First-principles data

Compound, Space group, Case, Method, Result
rhombohedral ordered CoGe₀.₁₂₅Si₀.₈₇₅, No. 146, "point defect Fe_Co (site 4 of 4), 1 in every 16 substituted", GGA-PBEsol, lattice parameter a 6.234 Å; cell length c 15.31 Å; mean dopant-site bond length (CN = 13) 2.525 Å; relative change in mean atomic volume 0.139 %
L11 CuNi, -, -, GGA-PBEsol, lattice parameter a 2.472 Å; cell length c 12.19 Å; theoretical density 9.438 g cm⁻³; mean nearest-neighbour distance 2.472 Å; shortest nearest-neighbor distance 2.472 Å